Computed values

Al1 As2 Ga1 (space group P3m1), in the GaAlP$_{2}$ lattice; DFT (LDA); harmonic mean of the directional hole effective masses: 0.228 mₑ